r2SCAN predicts that Fe2Ni5 [C2/c, monoclinic] has a modulus of rigidity (G) of 79 GPa and a Young's modulus of 209 GPa.
r²SCAN+rVV10 predicts that MgGa2GeN4 [I-42m, tetragonal] has a modulus of rigidity (G) of 100 GPa and a Young's modulus of 254 GPa.
r²SCAN+rVV10 gives YTaGe [P4/nmm] a modulus of rigidity (G) of 63 GPa and a Young's modulus of 160 GPa.
r²SCAN+rVV10 gives Sc2SnTe4 [C2/m, monoclinic] a modulus of rigidity (G) of 25 GPa and a Young's modulus of 60 GPa.
r2SCAN predicts that Sc5Co4Ag [P4/mmm] (no spin) has a modulus of rigidity (G) of 57 GPa and a Young's modulus of 147 GPa.
r²SCAN+U predicts that Ag2CuTiO4 [P2/m, monoclinic] has a modulus of rigidity (G) of 35 GPa and a Young's modulus of 96 GPa.
r²SCAN+rVV10 gives ZrSn2 [Fddd, orthorhombic] a modulus of rigidity (G) of 64 GPa and a Young's modulus of 157 GPa.
r2SCAN predicts that Pr2SiO4(CN2) [P-1, triclinic] has a modulus of rigidity (G) of 47 GPa and a Young's modulus of 123 GPa.
r²SCAN+rVV10 predicts that AgHg2InSe4 [Cm, monoclinic] has a modulus of rigidity (G) of 12 GPa and a Young's modulus of 33 GPa.
r2SCAN gives CaHfO3 [Cmcm] a modulus of rigidity (G) of 78 GPa and a Young's modulus of 199 GPa.
r2SCAN predicts that Pd4As3Se5 [R3, rhombohedral] has a modulus of rigidity (G) of 34 GPa and a Young's modulus of 93 GPa.
r2SCAN predicts that Sr4HfO6 [R-3c, rhombohedral] has a modulus of rigidity (G) of 52 GPa and a Young's modulus of 132 GPa.